* Fe$_5$Ir(101) slab [P4/mmm], 8.0 Å film: r2SCAN meta-GGA surface energy per unit area 2.63 J/m²
* Al3P2As [P21], Sn substituting for P (site 2 of 2), 1 in 16: DFT-LDA (remark: doubtful: it includes the strain energy of another functional's geometry) substitution energy E$_{sub}$ 2.77 eV
* BiTeO$_4$ [Cc], neutral vacancy on the Te sublattice (V$_{Te}$) (3-fold site), 24-atom cell: GW (G₀W₀@PBEsol) (remark: doubtful) calculated largest E$_g$ near the Fermi energy 1.248 eV
* BaAg$_2$GeS$_4$ [I222], neutral vacancy on the Ge sublattice (V$_{Ge}$), 32-atom cell, from the pure elements: MACE-MPA-0+D3(BJ) (machine-learned potential) E$_{form}$ 3.55 eV
* La3Au2Si4 [C2/m], (110) surface, 7.9 Å film: HSE12 (remark: doubtful: it includes the strain energy of another functional's geometry) surface energy per unit area 1.11 J/m²
* RbTlIn$_2$Cl$_4$ [P2/m]: HSE06 hybrid DFT Voigt–Reuss–Hill shear modulus 6.44 GPa, E$_{VRH}$ 17.22 GPa, maximum zone-centre vibrational frequency of the computational cell 143.1 1/cm, ν (Hill average) 0.338, polycrystalline longitudinal sound velocity 2.582 km/s, transverse acoustic velocity v$_T$ in polycrystalline form 1.277 km/s
* Ru2AlP [Cmcm], (100) surface, 6.1 Å film: r²SCAN+rVV10 work function φ 4.55 eV
* Nb$_2$CN [P$\bar{6}$m2], neutral C on the N site (C$_{N}$), 32-atom cell, from the pure elements: vdW-DF-C09 (remark: doubtful: it includes the strain energy of another functional's geometry) E$_{form}$ 2.09 eV